Calculated properties

When Ag2Al2SeS3 (C2) is calculated with DFT-HSE06, the electron effective mass is 0.22 m₀.

We ran HSE12 on cubic S8 Ti1 Zr3 (P-43m) and found that its electron effective mass is 0.89 m₀.

We ran DFT-PBEsol on orthorhombic Cd1 Hg1 Se5 Zn3 (Imm2) (ε_biax = +1% in the (001) plane) and found that its electron effective mass is 0.05 m₀.

When trigonal Cd3 S1 Se5 Zn3 (P3m1) is calculated with DFT-HSE06, the electron effective mass is 0.13 m₀.

When rhombohedral Mn1 O3 Zr1 (R3c) is calculated with MS2 (remark: doubtful), the electron effective mass is 2.58 m₀.

When zinc-blende MgSe (F-43m) is calculated with DFT-PBEsol, the electron effective mass is 0.18 m₀.

We ran vdW-DF-C09 on C18H14N2S4 (P21/c) (-1% biaxial strain in the (100) plane) (remark: doubtful) and found that its electron effective mass is 2.89 m₀.

We ran DFT (LDA) on InSiO3 (P-31m) (-3% uniaxial strain along [1-100]) and found that its electron effective mass is 0.32 m₀.

When orthorhombic S3 Zr1 (Cmcm) (at p = 4.5 GPa) is calculated with DFT (LDA), the electron effective mass is 0.71 m₀.

When Zn2MoO4 (C2/c) (+1.2% uniaxial strain along [010]) is calculated with DFT-PBEsol (remark: doubtful), the electron effective mass is 0.45 m₀.

We ran vdW-DF-C09 on Sr2LaTaO6 (R-3) and found that its electron effective mass is 0.66 m₀.

When tetragonal Br1 Cl1 O8 Sb4 Sc2 (I4/mmm) is calculated with DFT-HSE06, the electron effective mass is 0.27 m₀.

When monoclinic Br3 S1 (Cm) is calculated with r2SCAN+D3(BJ) (remark: doubtful: two programs disagree under rev-vdW-DF2), the electron effective mass is 1.74 m₀.

When tetragonal Pt4 Sb4 Zr3 (I-42m) is calculated with r2SCAN+D3(BJ), the electron effective mass is 0.46 m₀.

We ran DFT-r2SCAN on Rb2MoOCl5 (I4mm) (remark: doubtful) and found that its electron effective mass is 2.04 m₀.

When C22H18B2 (P21/c) is calculated with r2SCAN+D4 (remark: doubtful), the electron effective mass is 2.04 m₀.

We ran mTASK on monoclinic La2 O6 W1 (C2/m) and found that its electron effective mass is 2.92 m₀.

We ran SOGGA on C6H8Cl2N2Ni (P2/c) and found that its electron effective mass is 2.13 m₀.

We ran DFT-PBEsol on orthorhombic Ag2 S1 Se2 Ti1 (Cmc2₁) (remark: doubtful: the gap is so narrow that the bands may be inverted) and found that its electron effective mass is 0.87 m₀.

When tetragonal Mg1 Pb4 Se2 Te3 (I4mm) is calculated with r2SCAN+rVV10, the electron effective mass is 0.25 m₀.

When C6Cl2N2S4 (P21/c) (+2.4% biaxial strain in the (001) plane, other dimensions held) is calculated with HSE06+D3, the electron effective mass is 1.88 m₀.

When Hf2GeSiO8 (I-4) is calculated with DFT-PBEsol, the electron effective mass is 1.21 m₀.

We ran r2SCAN+D3(BJ) on monoclinic Mo1 S1 Se3 W1 (Pm) (+1.6% strain along the [010] axis, no transverse cell relaxation) (remark: doubtful) and found that its electron effective mass is 0.71 m₀.

We ran rVV10 on triclinic C₄H₉NO₂Se (P-1) (+0.5% strain applied along the [010] axis) (remark: doubtful) and found that its electron effective mass is 2.15 m₀.

When rhombohedral Li7 O6 Ta1 (R3) (under +3% shear between [11-20] and [1-100]) is calculated with DFT-HSE06 (remark: doubtful), the electron effective mass is 2.55 m₀.

When rhombohedral Cd2 Mg1 Te4 Zn1 (R3m) (-2.25% equibiaxial strain in (0001), other strain components zero) is calculated with DFT-r2SCAN, the electron effective mass is 0.13 m₀.

We ran BEEF-vdW on trigonal Cl4 Sb4 Se3 Te1 (P3m1) (-2.4% equibiaxial strain in (0001), other strain components zero) and found that its electron effective mass is 0.26 m₀.

When body-centered tetragonal BN is calculated with DFT-HSE06, the electron effective mass is 0.41 m₀.

When tetragonal Ga2 Te5 (I4/m) (+1% strain applied along the [100] axis) is calculated with MS-PBEl (remark: doubtful), the electron effective mass is 0.20 m₀.

When cubic C1 Se2 (Pa-3) (at p = 1.5 GPa) is calculated with vdW-DF2, the electron effective mass is 1.76 m₀.

We ran rev-vdW-DF2 on trigonal S6 Sn1 Zr2 (P-3m1) (ε_biax = -2.4% in the (0001) plane) and found that its electron effective mass is 0.47 m₀.

When NaAgI6 (P-1) is calculated with DFT-r2SCAN, the electron effective mass is 1.21 m₀.